Calculated properties

PrPd2Au4 (I4/mmm, No. 139) by r²SCAN → E$_{p}$,mid/E$_{p}$,max of the three principal plasma energies 1, flat-surface absorptance averaged over the solar spectrum 39 %, T$_{vis}$ (daylight, 10 nm thick film) 30 %, plasmonic FOM (−Re ε/Im ε) at 633 nm 0.37, power reflection coefficient at 633 nm 58 %, polarization contrast in reflectance at 633 nm 0 points
NiAs-type beryllium telluride (P6$_{3}$/mmc) by r²SCAN+rVV10 → E$_{p}$,mid/E$_{p}$,max of the three principal plasma energies 0.70, flat-surface absorptance averaged over the solar spectrum 57 %, T$_{vis}$ (daylight, 10 nm thick film) 15 %, plasmonic FOM (−Re ε/Im ε) at 633 nm 0.00, power reflection coefficient at 633 nm 50 %, polarization contrast in reflectance at 633 nm 0 points
Pt$_{2}$SnBi$_{3}$ (P2$_{1}$) by r²SCAN+rVV10 → E$_{p}$,mid/E$_{p}$,max of the three principal plasma energies 0.99, flat-surface absorptance averaged over the solar spectrum 36 %, T$_{vis}$ (daylight, 200 nm thick film) 0.00 %, plasmonic FOM (−Re ε/Im ε) at 555 nm 0.21, power reflection coefficient at 555 nm 64 %, polarization contrast in reflectance at 555 nm 1 points
Zr$_{2}$Mo$_{2}$C$_{3}$ (C2/m) by r²SCAN → E$_{p}$,mid/E$_{p}$,max of the three principal plasma energies 0.90, flat-surface absorptance averaged over the solar spectrum 47 %, T$_{vis}$ (daylight, 10 nm thick film) 22 %, plasmonic FOM (−Re ε/Im ε) at 633 nm 0.00, power reflection coefficient at 633 nm 51 %, polarization contrast in reflectance at 633 nm 9 points
TiIr$_{3}$Al$_{2}$ (P4/mmm) by r²SCAN → E$_{p}$,mid/E$_{p}$,max of the three principal plasma energies 0.85, flat-surface absorptance averaged over the solar spectrum 47 %, T$_{vis}$ (daylight, 10 nm thick film) 26 %, plasmonic FOM (−Re ε/Im ε) at 633 nm 0.00, power reflection coefficient at 633 nm 52 %, polarization contrast in reflectance at 633 nm 19 points
MoZn$_{7}$ (Fm$\bar{3}$m) by r²SCAN → E$_{p}$,mid/E$_{p}$,max of the three principal plasma energies 1, flat-surface absorptance averaged over the solar spectrum 44 %, T$_{vis}$ (daylight, 10 nm thick film) 20 %, plasmonic FOM (−Re ε/Im ε) at 532 nm 0.00, power reflection coefficient at 532 nm 51 %, polarization contrast in reflectance at 532 nm 0 points
Ca$_{7}$Tl$_{3}$O$_{2}$ (Cmmm) by r²SCAN → E$_{p}$,mid/E$_{p}$,max of the three principal plasma energies 0.85, flat-surface absorptance averaged over the solar spectrum 56 %, plasmonic FOM (−Re ε/Im ε) at 1550 nm 0.00, power reflection coefficient at 1550 nm 46 %, polarization contrast in reflectance at 1550 nm 25 points
MgPd$_{2}$Si (Fm$\bar{3}$m) by r²SCAN → E$_{p}$,mid/E$_{p}$,max of the three principal plasma energies 1, flat-surface absorptance averaged over the solar spectrum 30 %, T$_{vis}$ (daylight, 10 nm thick film) 73 %, plasmonic FOM (−Re ε/Im ε) at 633 nm 2.03, power reflection coefficient at 633 nm 72 %, polarization contrast in reflectance at 633 nm 0 points
Ti2NbSn (P42/mmc) by r²SCAN → E$_{p}$,mid/E$_{p}$,max of the three principal plasma energies 0.96, flat-surface absorptance averaged over the solar spectrum 41 %, T$_{vis}$ (daylight, 10 nm thick film) 24 %, plasmonic FOM (−Re ε/Im ε) at 633 nm 0.16, power reflection coefficient at 633 nm 58 %, polarization contrast in reflectance at 633 nm 12 points
IrCu2Ga7 (P4/mnc) by r²SCAN → E$_{p}$,mid/E$_{p}$,max of the three principal plasma energies 1, flat-surface absorptance averaged over the solar spectrum 35 %, T$_{vis}$ (daylight, 10 nm thick film) 13 %, plasmonic FOM (−Re ε/Im ε) at 532 nm 0.107, power reflection coefficient at 532 nm 62 %, polarization contrast in reflectance at 532 nm 3 points
Ho4NiGa12 (Im-3m) by r²SCAN → E$_{p}$,mid/E$_{p}$,max of the three principal plasma energies 1, flat-surface absorptance averaged over the solar spectrum 32 %, T$_{vis}$ (daylight, 10 nm thick film) 13 %, plasmonic FOM (−Re ε/Im ε) at 300 nm 0.53, power reflection coefficient at 300 nm 56 %, polarization contrast in reflectance at 300 nm 0 points
Co$_{2}$Ge (dicobalt germanide) (Pnma) by r²SCAN → E$_{p}$,mid/E$_{p}$,max of the three principal plasma energies 0.85, flat-surface absorptance averaged over the solar spectrum 42 %, T$_{vis}$ (daylight, 200 nm thick film) 0.00 %, plasmonic FOM (−Re ε/Im ε) at 555 nm 0.13, power reflection coefficient at 555 nm 55 %, polarization contrast in reflectance at 555 nm 3 points
ErFe2Al (Pmma, No. 51) by r²SCAN → E$_{p}$,mid/E$_{p}$,max of the three principal plasma energies 0.89, flat-surface absorptance averaged over the solar spectrum 42 %, T$_{vis}$ (daylight, 10 nm thick film) 23 %, plasmonic FOM (−Re ε/Im ε) at 633 nm 0.02, power reflection coefficient at 633 nm 54 %, polarization contrast in reflectance at 633 nm 2 points
La$_{3}$SnO$_{2}$ (I4/mmm) by r²SCAN → E$_{p}$,mid/E$_{p}$,max of the three principal plasma energies 1, flat-surface absorptance averaged over the solar spectrum 58 %, T$_{vis}$ (daylight, 200 nm thick film) 0.00 %, plasmonic FOM (−Re ε/Im ε) at 555 nm 0.00, power reflection coefficient at 555 nm 41 %, polarization contrast in reflectance at 555 nm 3 points
Co$_{3}$Al$_{2}$Si (P4/mmm) by r²SCAN → E$_{p}$,mid/E$_{p}$,max of the three principal plasma energies 1, flat-surface absorptance averaged over the solar spectrum 49 %, T$_{vis}$ (daylight, 200 nm thick film) 0.00 %, plasmonic FOM (−Re ε/Im ε) at 555 nm 0.00, power reflection coefficient at 555 nm 41 %, polarization contrast in reflectance at 555 nm 3 points
SmPdAl (Pnma) by r²SCAN → E$_{p}$,mid/E$_{p}$,max of the three principal plasma energies 0.88, flat-surface absorptance averaged over the solar spectrum 41 %, T$_{vis}$ (daylight, 10 nm thick film) 25 %, plasmonic FOM (−Re ε/Im ε) at 633 nm 0.20, power reflection coefficient at 633 nm 58 %, polarization contrast in reflectance at 633 nm 11 points
Sc$_{5}$Re$_{2}$C$_{7}$ (Cmmm) by r²SCAN → E$_{p}$,mid/E$_{p}$,max of the three principal plasma energies 0.81, flat-surface absorptance averaged over the solar spectrum 54 %, T$_{vis}$ (daylight, 10 nm thick film) 29 %, plasmonic FOM (−Re ε/Im ε) at 633 nm 0.00, power reflection coefficient at 633 nm 44 %, polarization contrast in reflectance at 633 nm 9 points
Li$_{8}$Pb$_{3}$ (R$\bar{3}$m) by r²SCAN+rVV10 → E$_{p}$,mid/E$_{p}$,max of the three principal plasma energies 1, flat-surface absorptance averaged over the solar spectrum 47 %, T$_{vis}$ (daylight, 10 nm thick film) 49 %, plasmonic FOM (−Re ε/Im ε) at 633 nm 0.20, power reflection coefficient at 633 nm 42 %, polarization contrast in reflectance at 633 nm 29 points
Bi$_{4}$AsSe$_{7}$ (P$\bar{3}$m1) by r²SCAN → E$_{p}$,mid/E$_{p}$,max of the three principal plasma energies 1, flat-surface absorptance averaged over the solar spectrum 46 %, T$_{vis}$ (daylight, 10 nm thick film) 10 %, plasmonic FOM (−Re ε/Im ε) at 633 nm 0.00, power reflection coefficient at 633 nm 55 %, polarization contrast in reflectance at 633 nm 6 points
ThRh$_{2}$In$_{2}$ (Cmc2$_{1}$) by r²SCAN → E$_{p}$,mid/E$_{p}$,max of the three principal plasma energies 0.75, flat-surface absorptance averaged over the solar spectrum 38 %, T$_{vis}$ (daylight, 10 nm thick film) 23 %, plasmonic FOM (−Re ε/Im ε) at 633 nm 0.23, power reflection coefficient at 633 nm 58 %, polarization contrast in reflectance at 633 nm 7 points
W3B (Cmcm) by r²SCAN → E$_{p}$,mid/E$_{p}$,max of the three principal plasma energies 0.76, flat-surface absorptance averaged over the solar spectrum 40 %, T$_{vis}$ (daylight, 10 nm thick film) 16 %, plasmonic FOM (−Re ε/Im ε) at 633 nm 0.00, power reflection coefficient at 633 nm 57 %, polarization contrast in reflectance at 633 nm 6 points
NbTeSe (P6$_{3}$mc) by r²SCAN → E$_{p}$,mid/E$_{p}$,max of the three principal plasma energies 1, flat-surface absorptance averaged over the solar spectrum 64 %, T$_{vis}$ (daylight, 10 nm thick film) 36 %, plasmonic FOM (−Re ε/Im ε) at 633 nm 0.00, power reflection coefficient at 633 nm 36 %, polarization contrast in reflectance at 633 nm 7 points
Sc$_{3}$SbSe$_{2}$ (C2/c) by r²SCAN → E$_{p}$,mid/E$_{p}$,max of the three principal plasma energies 0.91, flat-surface absorptance averaged over the solar spectrum 55 %, T$_{vis}$ (daylight, 10 nm thick film) 50 %, plasmonic FOM (−Re ε/Im ε) at 633 nm 0.00, power reflection coefficient at 633 nm 27 %, polarization contrast in reflectance at 633 nm 0 points
Ti$_{3}$SiN$_{2}$ (P6$_{3}$/mmc) by r²SCAN → E$_{p}$,mid/E$_{p}$,max of the three principal plasma energies 1, flat-surface absorptance averaged over the solar spectrum 35 %, T$_{vis}$ (daylight, 10 nm thick film) 24 %, plasmonic FOM (−Re ε/Im ε) at 633 nm 0.61, power reflection coefficient at 633 nm 68 %, polarization contrast in reflectance at 633 nm 0 points
Cr$_{2}$Mn$_{3}$Ga (P$\bar{3}$m1) by r²SCAN → E$_{p}$,mid/E$_{p}$,max of the three principal plasma energies 0.99, flat-surface absorptance averaged over the solar spectrum 46 %, T$_{vis}$ (daylight, 10 nm thick film) 39 %, plasmonic FOM (−Re ε/Im ε) at 633 nm 0.00, power reflection coefficient at 633 nm 43 %, polarization contrast in reflectance at 633 nm 2 points
Ti$_{8}$Si (I4/mmm) by r²SCAN → E$_{p}$,mid/E$_{p}$,max of the three principal plasma energies 0.94, flat-surface absorptance averaged over the solar spectrum 39 %, T$_{vis}$ (daylight, 10 nm thick film) 24 %, plasmonic FOM (−Re ε/Im ε) at 633 nm 0.12, power reflection coefficient at 633 nm 55 %, polarization contrast in reflectance at 633 nm 1 points
MgZr$_{3}$N (Pm$\bar{3}$m) by r²SCAN → E$_{p}$,mid/E$_{p}$,max of the three principal plasma energies 1, flat-surface absorptance averaged over the solar spectrum 46 %, T$_{vis}$ (daylight, 10 nm thick film) 24 %, plasmonic FOM (−Re ε/Im ε) at 633 nm 0.00, power reflection coefficient at 633 nm 49 %, polarization contrast in reflectance at 633 nm 0 points
Ti4NbCo5 (P4/mmm) by r²SCAN → E$_{p}$,mid/E$_{p}$,max of the three principal plasma energies 1, flat-surface absorptance averaged over the solar spectrum 47 %, T$_{vis}$ (daylight, 10 nm thick film) 21 %, plasmonic FOM (−Re ε/Im ε) at 633 nm 0.00, power reflection coefficient at 633 nm 49 %, polarization contrast in reflectance at 633 nm 0 points
Cs$_{3}$Au$_{6}$Tl$_{5}$ (Immm) by r²SCAN → E$_{p}$,mid/E$_{p}$,max of the three principal plasma energies 0.67, flat-surface absorptance averaged over the solar spectrum 47 %, T$_{vis}$ (daylight, 10 nm thick film) 28 %, plasmonic FOM (−Re ε/Im ε) at 633 nm 0.00, power reflection coefficient at 633 nm 52 %, polarization contrast in reflectance at 633 nm 12 points
CaNiIn$_{2}$ (Cmcm) by r²SCAN+rVV10 → E$_{p}$,mid/E$_{p}$,max of the three principal plasma energies 0.86, flat-surface absorptance averaged over the solar spectrum 42 %, T$_{vis}$ (daylight, 10 nm thick film) 26 %, plasmonic FOM (−Re ε/Im ε) at 633 nm 0.00, power reflection coefficient at 633 nm 47 %, polarization contrast in reflectance at 633 nm 17 points
ZrSiS (zirconium silicon sulfide) (P4/nmm) by r²SCAN → E$_{p}$,mid/E$_{p}$,max of the three principal plasma energies 1, flat-surface absorptance averaged over the solar spectrum 54 %, T$_{vis}$ (daylight, 200 nm thick film) 0.00 %, plasmonic FOM (−Re ε/Im ε) at 555 nm 0.00, power reflection coefficient at 555 nm 45 %, polarization contrast in reflectance at 555 nm 2 points
Ir$_{3}$Si (I4/mcm) by r²SCAN → E$_{p}$,mid/E$_{p}$,max of the three principal plasma energies 0.90, flat-surface absorptance averaged over the solar spectrum 43 %, T$_{vis}$ (daylight, 10 nm thick film) 13 %, plasmonic FOM (−Re ε/Im ε) at 633 nm 0.00, power reflection coefficient at 633 nm 58 %, polarization contrast in reflectance at 633 nm 3 points